Simulation summary

copper aluminum silicide (Cu5AlSi) (space group Cmcm)
functional: r2SCAN
PDOS(EF) of copper 3d orbitals per eV per atom of Cu: 0.077
PDOS(EF) of aluminum 3p orbitals per eV per atom of Al: 0.43
PDOS(EF) of silicon 3p orbitals per eV per atom of Si: 0.26

Hf4Pt3Au intermetallic (space group Pm)
functional: r2SCAN
product of resistivity and electron mean free path along the least favourable axis: 32.1 ×10⁻¹⁶ Ω m²

Fe2Ni8Pd intermetallic (space group C2/m)
functional: r2SCAN
enthalpy of formation: -0.04 eV per atom

Ho4O4(BO3)Cl (space group P21/c)
functional: r2SCAN shifted to the HSE06 gap
remark: 4f levels left out
direct absorption onset at α = 1 μm⁻¹: 6.59 eV
theoretical blueshift of the absorption onset from the bandgap: 0.12 eV
direct absorption onset at α = 10 μm⁻¹: 7.19 eV
α at 589 nm (direct transitions only): 0.00 per μm
ideal solar cell efficiency η (thickness L = 0.5 μm, direct absorption): 0.0 %

TaPt3 (space group P21/m)
functional: r2SCAN
reflectivity (450 nm): 54 %
reflectivity (550 nm): 51 %
reflectivity (633 nm): 51 %
reflectivity (650 nm): 51 %

ZrTi4 intermetallic (space group I4/m)
functional: r2SCAN
Drude plasma energy ħΩ_p: 3.28 eV
root-mean-square Fermi velocity: 2.65 ×10⁵ m/s
ρ0λ product: 13.3 ×10⁻¹⁶ Ω m²
lowest free-carrier plasma energy: 2.92 eV
maximum plasma frequency: 3.44 eV
ρλ product along the best axis: 12.7 ×10⁻¹⁶ Ω m²

KErP4O12 (space group P21)
functional: r2SCAN
electric field gradient (EFG) Vzz at potassium nuclei: 2.57 ×10²¹ V/m²
η of the EFG at K: 0.76
magnitude of the K quadrupole coupling constant: 3.75 MHz
highest K NQR frequency: 2.04 MHz

GaNbO4 (space group P2/c)
functional: HSE06
theoretical Eg (direct): 4.80 eV
bandgap calculated with spin–orbit coupling (SOC): 4.67 eV

MnNiPdAl intermetallic (space group I-4m2)
functional: r2SCAN
width of the photon-energy range with hyperbolic dispersion: 0.00 eV
average imaginary part of the interband relative permittivity (800–2500 nm): 11

Tl3Ge2Br2Cl5 (space group I4/mmm)
functional: r2SCAN+rVV10
distance to the convex hull: 46 meV atom⁻¹
energy of cohesion: 3.04 eV per atom
density: 5.19 g cm⁻³
spin-orbit-corrected formation energy per atom: -0.933 eV per atom

lanthanum zinc germanide (LaZnGe) (space group P63/mmc)
functional: r2SCAN
reflectivity (450 nm): 44 %
reflectivity (550 nm): 44 %
reflectivity (633 nm): 53 %
reflectivity (650 nm): 54 %

W2Cr3Fe intermetallic (space group R-3m)
functional: r2SCAN
net magnetization: 0.54 μ_B/atom

bismuth vanadium oxide (Bi4V2O11) (space group P1)
functional: HSE06
theoretical Eg (direct): 4.03 eV
bandgap calculated with spin–orbit coupling (SOC): 3.59 eV
theoretical min. direct gap (incl. SOC): 3.71 eV

calcium vanadium fluoride (CaVF4) (space group C2/c)
functional: r2SCAN+U shifted to the HSE06 gap
refractive index n (λ → ∞): 1.52
ion-clamped dielectric constant: 2.32
refractive index at 589 nm: 1.53
birefringence Δn at long wavelengths: 0.011
optical birefringence at 589 nm: 0.010
Abbe number (νd): 67

Ti2NiPt2CuAl2 (space group P-4m2)
functional: r2SCAN
magnitude of the Ni quadrupole coupling constant: 9.17 MHz
highest Ni NQR frequency: 4.59 MHz
electric field gradient (EFG) Vzz at copper nuclei: -0.79 ×10²¹ V/m²
η of the EFG at Cu: 0.00
magnitude of the Cu quadrupole coupling constant: 4.21 MHz
highest Cu NQR frequency: 2.11 MHz

lanthanum zinc indium selenide (LaZnInSe3) (space group Cmcm)
functional: HSE06
theoretical bandgap energy: 2.07 eV